DFT results

Formula, System, Method, Remark, Bader charge of N (ground state) [e], "Bader charge of N (with the core hole, counting its charge) [e]"
amorphous Si3N4 with 4.3 F and 4.3 NH per nm², "surface N atom (bonded to H and 2 Si, and to Ga of the adsorbate; 0.8 Å below the adsorbate-free surface's top heavy atom) beside intact adsorbed GaMe3, coverage 0.86 per nm²", r2SCAN on r2SCAN+rVV10 geometries, "one small patch, and a learned potential made the glass; the surface is metastable, as it has a lower form", -1.94, -1.63